r2SCAN+rVV10 with HSE06 band edges predicts that face-centered cubic Au(111)/orthorhombic AlGaN₂(010) [wurtzite (10-10)] (remark: this method failed a lab check: a barrier's change between two metals on one substrate) has an electron barrier height of 2.28 eV and a hole barrier height of 2.11 eV.